Computed values

IrV₃O₉ (C2/c), substitutional fluorine impurity at the oxygen site, site 8f at 0.1 0.39 0.91 | r2SCAN with HSE06 band edges (remark: further charges may be stable) | zero phonon line (electron capture at charge +1): 0.92 eV | relaxation energy (electron capture at charge +1): 0.21 eV | mean phonon energy (electron capture at charge +1): 59 meV | lower bound on the Huang Rhys factor (electron capture at charge +1): 3.5 | classical barrier to nonradiative capture (electron capture at charge +1): 0.62 eV | emission peak if radiative (electron capture at charge +1): 0.72 eV